HSE06@PBE gives Se replacing S (Se_S) in BiSbSTe2 (R3m, no. 160) (1 in 7) a theoretical largest Eg near the Fermi energy of 0.315 eV and a theoretical energy separation between the highest filled and lowest empty states of 0.315 eV.

HSE06@PBE predicts that a neutral O vacancy (site 3 of 4) in Ge3SiO8 (C2) (24-atom cell) has a theoretical largest Eg near the Fermi energy of 5.523 eV and a theoretical energy separation between the highest filled and lowest empty states of 5.523 eV.

LDA gives ordered Ge0.375Si0.625 (R3m, no. 160) a theoretical largest Eg near the Fermi energy of 0.346 eV and a theoretical energy separation between the highest filled and lowest empty states of 0.346 eV.

PBE+D3(BJ) gives Al replacing Ga (Al_Ga) in ordered In0.5Ga0.5Se (P-6m2, no. 187) (1 in 8) a theoretical largest Eg near the Fermi energy of 0.482 eV and a theoretical energy separation between the highest filled and lowest empty states of 0.482 eV.

HSE06 predicts that ScGa3O6 (Cm) has a theoretical largest Eg near the Fermi energy of 4.230 eV and a theoretical energy separation between the highest filled and lowest empty states of 4.230 eV.

r2SCAN predicts that ordered PbS0.4Se0.6 (C2/m, no. 12) has a theoretical largest Eg near the Fermi energy of 0.672 eV and a theoretical energy separation between the highest filled and lowest empty states of 0.672 eV.

rVV10 predicts that La replacing Th (La_Th) in BaThBr6 (Pmma, no. 51) (1 in 4) has a theoretical largest Eg near the Fermi energy of 2.438 eV and a theoretical energy separation between the highest filled and lowest empty states of 0.000 eV.

LDA predicts that a neutral In vacancy (site 2 of 2) in In2AlP3 (P3m1) (24-atom cell) has a theoretical largest Eg near the Fermi energy of 0.993 eV and a theoretical energy separation between the highest filled and lowest empty states of 0.000 eV.

PBE predicts that a neutral N vacancy (next to 4 Al) in In3GaAl2N6 (P3m1) (36-atom cell) has a theoretical largest Eg near the Fermi energy of 0.614 eV and a theoretical energy separation between the highest filled and lowest empty states of 0.000 eV.

r2SCAN predicts that Mg3STe2 (P3m1, no. 156) has a theoretical largest Eg near the Fermi energy of 2.268 eV and a theoretical energy separation between the highest filled and lowest empty states of 2.268 eV.

HSE06@PBE gives N replacing O (N_O) (2-fold site) in Al2H3P3O9 (P63/m, no. 176) (1 in 18) a theoretical largest Eg near the Fermi energy of 3.998 eV, a theoretical energy separation between the highest filled and lowest empty states of 2.870 eV, a total spin moment ms of the cell of 1 μ_B and a largest local spin magnetic moment μ_spin of 0.284 μ_B.

PBE gives Sr2NCl (R-3m, no. 166) (under +1% of biaxial strain in the (0001) plane) a theoretical largest Eg near the Fermi energy of 1.855 eV and a theoretical energy separation between the highest filled and lowest empty states of 1.855 eV.

LDA predicts that LaY2LuO6 (P3m1, no. 156) has a theoretical largest Eg near the Fermi energy of 3.943 eV and a theoretical energy separation between the highest filled and lowest empty states of 3.943 eV.

HSE06 gives LiV2O5 (Pnma, no. 62) (remark: doubtful) a theoretical largest Eg near the Fermi energy of 2.646 eV.

HSE06@PBE predicts that F replacing O (F_O) in nitratine (NaNO3) (8.33% F) has a theoretical largest Eg near the Fermi energy of 2.790 eV, a theoretical energy separation between the highest filled and lowest empty states of 2.790 eV, a total spin moment ms of the cell of 1 μ_B and a largest local spin magnetic moment μ_spin of 0.189 μ_B.

PBE predicts that a neutral C interstitial defect (C_i) in VF2 (P42/mnm, no. 136) (24-atom cell) has a theoretical largest Eg near the Fermi energy of 0.507 eV and a theoretical energy separation between the highest filled and lowest empty states of 0.000 eV.

Experimentally, unstrained GeTe (R3m) has an optical gap of 0.5 eV. PBEsol predicts that rhombohedral GeTe (under -1.5% of biaxial strain in the (0001) plane) has a theoretical largest Eg near the Fermi energy of 0.222 eV and a theoretical energy separation between the highest filled and lowest empty states of 0.222 eV.

PBE0@PBE gives B2NP (P3m1) a theoretical largest Eg near the Fermi energy of 1.671 eV and a theoretical energy separation between the highest filled and lowest empty states of 1.671 eV.

PBEsol predicts that F replacing O (F_O) (site 4 of 4) in mullite-type Bi2Al4O9 (1 in 18) has a theoretical largest Eg near the Fermi energy of 2.235 eV and a theoretical energy separation between the highest filled and lowest empty states of 0.000 eV.

LAK predicts that a neutral Al monovacancy (V_Al) (site 2 of 3) in Al5InN6 (P2/m, no. 10) (24-atom cell) (remark: doubtful: the moment doesn't fit the electron count, so bands are partly filled on this k-mesh) has a theoretical largest Eg near the Fermi energy of 3.429 eV and a theoretical energy separation between the highest filled and lowest empty states of 0.000 eV.

revPBE+D3(BJ) predicts that ordered Ga0.5Al0.5N (Pm, no. 6) has a theoretical largest Eg near the Fermi energy of 1.874 eV and a theoretical energy separation between the highest filled and lowest empty states of 1.874 eV.

optB88-vdW predicts that a nanosheet of Bi2Sb2S3Te3 has a theoretical largest Eg near the Fermi energy of 0.919 eV and a theoretical energy separation between the highest filled and lowest empty states of 0.919 eV.

Experimentally, InGaO3 (β-Ga2O3 type, C2/m) has a band gap of 3.3 eV (approximate). vdW-DF-C09 gives InGaO3 (P63/mmc, no. 194) a theoretical largest Eg near the Fermi energy of 1.136 eV and a theoretical energy separation between the highest filled and lowest empty states of 1.136 eV.

Measurements on undoped GeSe2 (amorphous) find an optical gap of 2.24 eV (298 K, approximate). PBE gives a neutral Ge-on-Se antisite defect (Ge_Se) in GeSe2 (I-42d, no. 122) (24-atom cell) a theoretical largest Eg near the Fermi energy of 1.059 eV and a theoretical energy separation between the highest filled and lowest empty states of 1.059 eV.